First-principles data

[r2SCAN on HSE06 geometries] wurtzite AlN in P63mc, Mg on Al's site next to a vacancy of Al, charge 0, spin 1, about Cs symmetry, nucleus: N with 3 Al at 1.88 to 1.90 Å, 3.56 Å from the atom with the most spin, mean of 2 alike (remark: the ground state is unsure; may be spin-contaminated; in a test radical the isotropic part was over 25% off the all-electron value): ¹⁴N isotropic hyperfine coupling constant = 24.4 MHz, ¹⁴N dipolar HFCC A_dip (A∥ = A_iso + 2A_dip) = 18.6 MHz
[PBEsol on HSE06 geometries] hexagonal boron nitride, B vacancy paired with substitutional Si on the B site, at the measured lattice, charge -3, spin 1/2, about C1 symmetry, nucleus: N with 2 B at 1.44 to 1.57 Å and 1 Si at 1.69 Å, part of the defect, 1.69 Å from the atom with the most spin: ¹⁴N isotropic hyperfine coupling constant = 22.8 MHz, ¹⁴N dipolar HFCC A_dip (A∥ = A_iso + 2A_dip) = 4.22 MHz, quadrupolar coupling constant CQ for nitrogen-14 = -3.06 MHz, atomic spin population (Voronoi partitioning) = 0.077 electrons
[DD-PBE0 on HSE06 geometries] β-trisilicon tetranitride in #176, substitutional Re on the Si site, charge 0, spin 1/2, about Cs symmetry, nucleus: N with 2 Si at 1.69 to 1.71 Å and 1 Re at 1.92 Å, 1.92 Å from the atom with the most spin, mean of 2 alike: ¹⁴N isotropic hyperfine coupling constant = 0.18 MHz, ¹⁴N dipolar HFCC A_dip (A∥ = A_iso + 2A_dip) = 5.03 MHz, quadrupolar coupling constant CQ for nitrogen-14 = -1.45 MHz, atomic spin population (Voronoi partitioning) = 0.094 electrons
[PBEsol on HSE06 geometries] diamond-cubic germanium in #227, substitutional N paired with substitutional Al, at the measured lattice, charge -1, spin 1/2, about Cs symmetry, nucleus: N with 1 Al at 1.90 Å and 2 Ge at 1.94 to 1.95 Å, part of the defect, 2.87 Å from the atom with the most spin (remark: this charge is never the stable one): ¹⁴N isotropic hyperfine coupling constant = 44.9 MHz, ¹⁴N dipolar HFCC A_dip (A∥ = A_iso + 2A_dip) = 3.82 MHz, atomic spin population (Voronoi partitioning) = 0.107 electrons
[DFT-HSE06] alpha-gallium mononitride, substitutional Zn on the Ga site paired with substitutional Mn on the Ga site, charge -1, spin 2, about Cs symmetry, nucleus: N with 1 Mn at 1.89 Å, 2 Ga at 1.91 Å and 1 Zn at 2.09 Å, 1.89 Å from the atom with the most spin: ¹⁴N isotropic hyperfine coupling constant = -1.55 MHz, ¹⁴N dipolar HFCC A_dip (A∥ = A_iso + 2A_dip) = -2.11 MHz, atomic spin population (Voronoi partitioning) = -0.080 electrons, s-projected spin magnetization within the atom's PAW sphere = -0.004 electrons, Np↑ − Np↓ in the atom's PAW sphere = -0.079 electrons
[DFT-HSE06] bixbyite In2O3 in Ia-3, Mg on In's site next to N on O's site, charge +1, spin 1/2, on the In site with 6 O at a mean 2.19 Å, about C1 symmetry, nucleus: N with 1 O at 1.37 Å, 2 In at 2.27 to 2.29 Å and 1 Mg at 2.34 Å, part of the defect and with the most spin: ¹⁴N isotropic hyperfine coupling constant = 29.3 MHz, ¹⁴N dipolar HFCC A_dip (A∥ = A_iso + 2A_dip) = 34.8 MHz, quadrupolar coupling constant CQ for nitrogen-14 = -5.72 MHz, η = 0.60, atomic spin population (Voronoi partitioning) = 0.680 electrons, s-projected spin magnetization within the atom's PAW sphere = 0.019 electrons
[DD-PBE0 on HSE06 geometries] orthorhombic disilicon dinitride oxide in #36, substitutional P on the Si site paired with substitutional Al on the Si site, charge +1, spin 1/2, about C1 symmetry, nucleus: N with 2 Si at 1.76 to 1.77 Å and 1 Al at 1.92 Å, with the most spin: ¹⁴N isotropic hyperfine coupling constant = 26.6 MHz, ¹⁴N dipolar HFCC A_dip (A∥ = A_iso + 2A_dip) = 38.2 MHz, quadrupolar coupling constant CQ for nitrogen-14 = 4.86 MHz, atomic spin population (Voronoi partitioning) = 0.813 electrons
[r2SCAN on HSE06 geometries] alpha-aluminum(III) oxide, substitutional Zn on the Al site paired with substitutional N on the O site, charge -1, spin 1/2, about C1 symmetry, nucleus: N with 3 Al at 1.86 to 1.94 Å and 1 Zn at 2.20 Å, part of the defect and with the most spin (remark: in a test radical the isotropic part was over 25% off the all-electron value): ¹⁴N isotropic hyperfine coupling constant = 43.2 MHz, ¹⁴N dipolar HFCC A_dip (A∥ = A_iso + 2A_dip) = 36.8 MHz
[PBEsol on HSE06 geometries] cubic Y2O3 in Ia-3, Ge on Y's site next to N on O's site, charge +1, spin 1/2, on the Y site with 6 O at a mean 2.28 Å, about C1 symmetry, nucleus: N with 1 Ge at 1.86 Å and 3 Y at 2.54 to 2.64 Å, part of the defect and with the most spin: ¹⁴N isotropic hyperfine coupling constant = 17.4 MHz, ¹⁴N dipolar HFCC A_dip (A∥ = A_iso + 2A_dip) = 33.3 MHz, atomic spin population (Voronoi partitioning) = 0.765 electrons
[DFT-HSE06] β-gallium sesquioxide in #12, substitutional N on the O site paired with substitutional Ge on the Ga site, charge +1, spin 1/2, on the Ga site with 4 O at a mean 1.84 Å and the O site with 3 Ga at a mean 1.87 Å, about C1 symmetry, nucleus: N with 1 Ge at 1.83 Å and 2 Ga at 1.91 to 2.01 Å, part of the defect and with the most spin: ¹⁴N isotropic hyperfine coupling constant = 34.4 MHz, ¹⁴N dipolar HFCC A_dip (A∥ = A_iso + 2A_dip) = 41.2 MHz, quadrupolar coupling constant CQ for nitrogen-14 = 3.75 MHz, η = 0.53, atomic spin population (Voronoi partitioning) = 0.867 electrons, s-projected spin magnetization within the atom's PAW sphere = 0.023 electrons
[DFT-HSE06] cassiterite (tin(IV) oxide), substitutional N on the O site paired with substitutional In on the Sn site, charge +3, spin 1/2, about C1 symmetry, nucleus: N with 2 O at 1.34 to 1.36 Å and 1 In at 2.29 Å, part of the defect and with the most spin: ¹⁴N isotropic hyperfine coupling constant = 40.7 MHz, ¹⁴N dipolar HFCC A_dip (A∥ = A_iso + 2A_dip) = 37.3 MHz, quadrupolar coupling constant CQ for nitrogen-14 = 4.91 MHz, η = 0.31, atomic spin population (Voronoi partitioning) = 0.602 electrons, s-projected spin magnetization within the atom's PAW sphere = 0.021 electrons
[r2SCAN on HSE06 geometries] monoclinic ZrO2 in P21/c, N on O's site next to N on O's site, charge -1, spin 1/2, on the O site with 4 Zr at a mean 2.21 Å and the O site with 4 Zr at a mean 2.21 Å, about Ci symmetry, nucleus: N with 4 Zr at 2.12 to 2.27 Å, part of the defect and with the most spin, mean of 2 alike (remark: this charge is never the stable one; in a test radical the isotropic part was over 25% off the all-electron value): ¹⁴N isotropic hyperfine coupling constant = 26.7 MHz, ¹⁴N dipolar HFCC A_dip (A∥ = A_iso + 2A_dip) = 20.1 MHz